Computed values

At the PBEsol level, a Mg atom occupying a Cu lattice site in GaCuTe₂ in R3m (1-in-7 replacement) shows an electronic density of states near the Fermi level (within about 0.4 eV) of 0.209 states/eV per atom. According to r²SCAN+rVV10, a sheet of CrSBr in Pmmn (2 layers) has an ionization energy of 6.37 eV. According to PBE, a (100) slab of NiCo₂Si₆ in I4/mmm (5.7 Å thick film) has a work function φ of 4.86 eV. According to PBEsol, Ti3Ag in P63/mmc has an a-axis length of 5.637 Å and a lattice parameter c of 4.800 Å. At the PBE level, a (101̄0) slab of InSc₂N₃ in P3̄m1 (5.6 Å thick film) shows a work function φ of 2.83 eV. According to PBEsol, a (001) slab of VO₂ in Pnma (4.2 Å thick film) has a γ_surf of 1.06 J/m2. According to PET-OMAD-S (machine-learned potential), SnGeSiN₄ in Cc has a volume per atom of 11.9 Å^3/atom. According to LDA, a (010) slab of NbTiB₂ in Amm2 (9.8 Å thick film) has an electronic density of states near the Fermi level (within about 0.2 eV) of 0.643 states/eV per atom. At the LDA level, an I atom occupying a Se lattice site (next to 3 W) in WTaS₂Se₂ in P3m1 (1-in-8 replacement) (remark: doubtful: it includes the strain energy of another functional's geometry) shows a substitutional energy of 0.86 eV. At the LDA level, a (001) slab of α-HgNa (5.4 Å thick film) (remark: doubtful: it includes the strain energy of another functional's geometry) shows a γ_surf of 0.35 J/m2. At the PBE+D3 level, SnSb in Pmna shows a theoretical band-gap energy of 0.00 eV. In experiments on SnSb (phase not stated), the band gap is 0 eV (a metal, no gap). According to RPBE, a (001) slab of rock-salt ScSb in Fm3̄m (11.8 Å thick film) has an electronic density of states near the Fermi level (within about 0.2 eV) of 0.154 states/eV per atom. According to r²SCAN, a neutral vacancy on the Te sublattice (next to 2 Pb and 4 Sn) in PbSn₃Te₄ in Pm3̄m (32 atoms/cell) has an avg. 1NN radial relaxation around the defect (+ outward, − inward) of -0.106 Å and a maximum host-atom displacement Δr_max of 0.262 Å. At the PBEsol level, a (110) slab of NiFe₂ in I4/mmm (8.6 Å thick film) shows a magnetic moment of 1.96 Bohr magnetons per atom. According to r²SCAN+D3(BJ), a 2D slab of Ga₄Se₃S in Cm (2L) (remark: doubtful) has a CBM depth below vacuum of 3.62 eV. According to rev-vdW-DF2, a sheet of BN in Fmm2 (4 layers) has a mean nearest-neighbor separation of 1.449 Å, an out-of-plane distance between the outermost atoms of 9.913 Å and an avg. interlayer spacing of 3.304 Å.